Simulation summary

Nb6MoPt (space group I4/mmm) by DFT-r2SCAN -> formation energy -0.2 eV per atom
Ba3CaTc2N6 (space group P-3m1) by DFT-r2SCAN -> formation energy -0.9 eV per atom
Tl3Sr2CeSe6 (space group C2/m) by r2SCAN+rVV10 -> formation energy -1.4 eV per atom
TaV3Ru4 (space group R-3m) by DFT-r2SCAN -> formation energy -0.3 eV per atom
Rh3AuGe4 (space group Pm) by DFT-r2SCAN -> formation energy -0.4 eV per atom
Hg2SbP (space group R3m) by r2SCAN+rVV10 -> formation energy 0.1 eV per atom
Na2BaBiH (space group P4/mmm) by r2SCAN+rVV10 -> formation energy -0.6 eV per atom
Sr6P3O2 (space group I4/mmm) by r2SCAN+rVV10 -> formation energy -1.8 eV per atom
CsKTl2F4 (space group P2/m) by DFT-r2SCAN -> formation energy -2.3 eV per atom
Li3InF6 (space group P21/c) by DFT-r2SCAN -> formation energy -3.0 eV per atom
triclinic perovskite BiNiO3 by r2SCAN+U -> formation energy -1.2 eV per atom
Ba6Pb2NF (space group Fm-3m) by r2SCAN+rVV10 -> formation energy -1.3 eV per atom
Hg2PuF4 (space group C2/m) by DFT-r2SCAN -> formation energy -2.7 eV per atom
USeF (space group P-6m2) by DFT-r2SCAN -> formation energy -2.7 eV per atom
Ti8NiSn2 (space group Cm) by DFT-r2SCAN -> formation energy -0.3 eV per atom
LaAuIn6 (space group P4/mmm) by DFT-r2SCAN -> formation energy -0.4 eV per atom